Simulation summary

Compound; Case; Theory; Remark; Result
nitrided SiO2 layer on the basal faces of 4H-SiC; "Si atom (bonded to 3 C at 1.97 to 2.01 Å; 3.0 Å from the defect's centre; 0.5 Å into the 4H-SiC from the interface at the Si face (0001) of 4H-SiC) at an O vacancy with added H (charge -1; 1.6 Å into the amorphous SiO2 from the interface at the Si face (0001) of 4H-SiC) in a stack"; HSE06 ΔSCF; "atoms' shifts narrowly missed their lab check; one small model of the interface; a lower structure may be missing; the frozen core made Si's shifts 12% too large in test molecules"; Si 2p XPS chemical shift from the mean binding energy in the defect-free 4H-SiC interior -2.26 eV
SiO2/Si(110) stack; "Si atom (bonded to 2 O at 1.61 to 1.62 Å and 2 Si at 2.30 to 2.33 Å; bonded to the added O; 1.1 Å into the Si from the interface) at interstitial O (charge 0; 0.7 Å into the Si from the interface) in a stack"; r2SCAN ΔSCF on HSE06 geometries; "atoms' shifts narrowly missed their lab check; one small model of the interface; the frozen core made Si's shifts 12% too large in test molecules"; Si 2p binding energy shift with respect to the average in the interior of defect-free silicon 1.19 eV
Si4O5N2/Si(001) stack; "Si atom (bonded to 1 H at 1.50 Å, 1 O at 1.64 Å and 2 Si at 2.36 to 2.39 Å; 3.1 Å from the defect's centre; 1.0 Å into the Si from the interface) at a regular Si-Si bond with added 2 H (charge 0; 1.0 Å into the Si from the interface) in a stack"; HSE06 ΔSCF; "atoms' shifts narrowly missed their lab check; one small model of the interface; a bond of the stack has broken; the frozen core made Si's shifts 12% too large in test molecules"; XPS binding-energy shift of Si 2p from the same atom's defect-free value -0.10 eV
monoclinic HfO2(001) on amorphous SiO2; "Si atom (bonded to 3 O at 1.62 to 1.68 Å and 1 Si at 2.60 Å; 1.4 Å from the defect's centre; 3.2 Å into the amorphous SiO2 from the interface) at an O vacancy (charge 0; 3.4 Å into the amorphous SiO2 from the interface) in a stack"; HSE06 ΔSCF; "atoms' shifts narrowly missed their lab check; one small model of the interface; the frozen core made Si's shifts 12% too large in test molecules"; Si 2p BE shift (reference: mean peak position inside the amorphous SiO2, defect absent) -0.36 eV
HfO2 on Si(001) with an interfacial SiO2 layer; "Si atom (bonded to 4 Si at 2.36 to 2.39 Å; 5.6 Å from the defect's centre; 1.8 Å into the Si from the Si/SiO2 interface at the channel's upper face) at interstitial H (charge -1; 1.4 Å into the amorphous SiO2 from the Si/SiO2 interface at the channel's upper face) in a stack"; PBEsol ΔSCF on HSE06 geometries; "atoms' shifts narrowly missed their lab check; one small model of the interface; the frozen core made Si's shifts 12% too large in test molecules"; "XPS binding-energy shift of Si 2p from the same atom's defect-free value -0.22 eV; initial-state term of ΔE_B(Si 2p) relative to the same atom in the defect-free model -0.23 eV; final-state contribution to the Si 2p core-level shift relative to the same atom without the defect 0.01 eV"
SiO2 on Si3N4; "Si atom (bonded to 3 O at 1.63 to 1.65 Å and 1 Si at 2.43 Å; 1.4 Å from the defect's centre; 4.5 Å into the amorphous SiO2 from the interface) at an O vacancy (charge 0; 5.2 Å into the amorphous SiO2 from the interface) in a stack"; PBEsol ΔSCF on HSE06 geometries; "atoms' shifts narrowly missed their lab check; one small model of the interface; the frozen core made Si's shifts 12% too large in test molecules; includes this model's interface dipole"; "Si 2p BE shift (reference: mean peak position inside the amorphous Si3N4, defect absent) 0.88 eV; initial-state Si 2p CLS vs. the mean line of the defect-free a-Si3N4 interior 0.35 eV; Si 2p CLS, screening part (ref. mean line inside defect-free a-Si3N4) 0.53 eV"